Compound  Symmetry  Case  Method  Remark  Result
CuPd3O4  No. 58  -  r2SCAN+rVV10  -  magnetization M 0.00 μB/atom
NbTcB3 (170) surface  No. 63  -  DFT (r2SCAN)  -  surface energy γ 2.53 J/m2
Ga3O4  C2/m  (20-1) surface  DFT (r2SCAN)  -  surface energy γ 0.67 J/m2
HfAs2S2 (0001) surface  No. 166  -  r2SCAN+rVV10  -  surface energy γ 0.16 J/m2
MgZrSb2O8  Immm  -  DFT (r2SCAN)  -  K0 182 GPa
Zn3FeB6O13  Cm  -  r2SCAN+U, Reuss's bound at 300 K  -  bulk modulus at 300 K (Reuss average, r2SCAN+U) 191.4 GPa
KVO3  Pbcm  temperature: 300  Boltzmann equation in r2SCAN+U  -  r2SCAN+U BTE mode-averaged phonon linewidth normalized by frequency at 300 K 9.67 %
NaCl-type lutetium monotelluride  -  -  DFT (r2SCAN)  -  magnetization M 0.00 μB/atom
BYNO (Ba2YNbO6)  No. 87  -  DFT (r2SCAN)  -  formation energy -3.40 eV atom⁻¹
Na2ZnSiS4  Pc  -  r2SCAN+rVV10  -  computed band gap Eg 3.74 eV
Hf2ZrMoO  No. 123  -  DFT (PBEsol)  -  K0 175 GPa
silver chromium thiophosphate (AgCrP2S6)  No. 146  -  DFT (r2SCAN)  -  maximum local magnetic moment 2.78 μ_B; net magnetization 0.17 T; energy by which FM order is favored over the best competing order 1 meV per magnetic atom
ZnAlSbTe  No. 31  -  the Wannier-Mott model (on r2SCAN's masses and permittivity)  by the Wannier-Mott model  computed binding energy of the exciton associated with the optical gap 0.01 eV
CdGa2SnP4  P-42m  -  r2SCAN+rVV10  -  formation energy -0.30 eV atom⁻¹
Na4Cu2TiSnO8  No. 2  -  r2SCAN+U  the magnetic order is undecided  magnetization M 0.12 μB/atom
CuTiF6  P-1  -  r2SCAN+U  -  formation energy -2.97 eV atom⁻¹
ordered Hg0.5Zn0.5Se  No. 122  -  hybrid DFT (HSE06)  -  computed band gap Eg 0.94 eV
Al2(CN2)3  No. 167  -  r2SCAN+rVV10  -  formation energy -0.57 eV atom⁻¹
Mg3VS4  No. 139  temperature: 300  r2SCAN+rVV10  -  four-phonon (4ph) share of scattering among the phonons responsible for heat transport at 300 K from the Peierls–Boltzmann equation in r2SCAN 13.0 %; thermal-conductivity-weighted median phonon mean free path at 300 K from r2SCAN BTE calculations 82.0 nm
ScTa4C4  No. 87  -  isotropic Eliashberg theory in r2SCAN  -  isotropic Eliashberg Tc (r2SCAN) 0.0 K
BeAl2GeN4  No. 121  temperature: 300  DFT (r2SCAN)  -  c-axis lattice thermal conductivity at 300 K from the Boltzmann transport equation with r2SCAN 85.42 W/(m·K)
Ba5ZrNb3O13  No. 107  spin-orbit: if heavy  phonons alone in r2SCAN, at 300 K  -  r2SCAN electron-phonon resistivity at 300 K, SOC-corrected where applicable 29.78 micro-ohm cm; r2SCAN electron mean free path at 300 K, including any spin-orbit correction 9.0 nm
TlYSe2  No. 166  carriers: electrons  PBEsol, with HSE06's band energies  -  acoustic-mode share of the resistance to electron transport, to the nearest 5 percent 10 %; conduction-band density-of-states mass from the HSE06 band structure 3.12 m0
KNdO2  No. 194  -  r2SCAN+rVV10  4f moments left out  magnetization M 0.00 μB/atom
CuScInS4  No. 74  -  r2SCAN+rVV10  the magnetic order is undecided  maximum local magnetic moment 0.08 μ_B; net magnetization 0.02 T; absolute DOS spin polarization at EF 6 %; energy by which FM order is favored over the best competing order 0.0 meV per magnetic atom
Ti3Ni2Sn3  No. 156  -  r2SCAN+rVV10  -  K0 119 GPa
Ca3AlO  No. 221  -  DFT (PBEsol)  -  formation energy -1.32 eV atom⁻¹
anti-ThCr2Si2-type La2BiO2 (103) surface  -  -  r2SCAN+rVV10  -  surface energy γ 0.87 J/m2
Cd3Ga2Si2As2P2S4  No. 7  -  DFT (r2SCAN)  -  volume 22.9 Å³ per atom
Y2GeTe7  No. 35  -  vdW-DF-cx  -  volume 29.1 Å³ per atom
SrCuPF  No. 123  -  r2SCAN+rVV10, from the optical spectrum  -  plasma frequency of the conduction electrons 2.48 eV
InAl3Sb4  P-43m  -  DD-r2SCANH with spin-orbit coupling  -  computed band gap Eg 1.36 eV